Computed values

Ta8Pt2C7 in P-3m1, (01-16) surface by DFT (PBEsol) => work function 3.9 eV
B2FeNaO5 in P-1 by r2SCAN meta-GGA => shear modulus 46 GPa, Young's modulus 121 GPa
Hf9PdZn3Pb in P4mm by r2SCAN+rVV10 => calculated band gap 0.0 eV
MgMoN2 in R3m by r2SCAN meta-GGA => calculated band gap 0.7 eV